Computed values

Task: estimate the r2SCAN result for Pt migration by the vacancy mechanism in TaB2 in P6/mmm (on Ta's site, paired with a vacancy of Ta) (remark: this method missed its lab check; the ideal crystal is unstable in this method).
Answer: extrinsic diffusion activation energy (fixed vacancy concentration) 4.61 eV

Q: What does RPBE on r²SCAN geometries give for vacancy-mediated antimony diffusion in NbN in No. 187 (substituting for Nb, as a complex with a vacant Nb site) (remark: the same calculation in r2SCAN missed its lab check)?
A: The extrinsic diffusion activation energy (fixed vacancy concentration) is 2.57 eV.

Q: What does r2SCAN give for vacancy-mediated tantalum diffusion in AlSc in No. 221 (substituting for Al, as a complex with a vacant Al site) (remark: this method missed its lab check; the whole cell distorts, so it may depend on the cell's size; an upper bound)?
A: The extrinsic diffusion activation energy (fixed vacancy concentration) is 3.05 eV.

Q: What does r2SCAN give for vacancy-mediated rhenium diffusion in Mo2C in No. 60 (replacing molybdenum, paired with a molybdenum vacancy, with a < c < b) (remark: this method missed its lab check)?
A: The extrinsic diffusion activation energy (fixed vacancy concentration) is 2.53 eV.

Q: What does RPBE on r²SCAN geometries give for vacancy-mediated potassium diffusion in Ni2Si in No. 62 (substitutional on the Ni site, paired with a Ni vacancy, b < a < c setting) (remark: the same calculation in r2SCAN missed its lab check; an upper bound)?
A: The extrinsic diffusion activation energy (fixed vacancy concentration) is 0.89 eV.

Q: What does RPBE on r²SCAN geometries give for vacancy-mediated tin diffusion in ZrSi2 in No. 63 (Si-site substitution with a V_Si partner, c < a < b setting) (remark: the same calculation in r2SCAN missed its lab check)?
A: The extrinsic diffusion activation energy (fixed vacancy concentration) is 0.87 eV.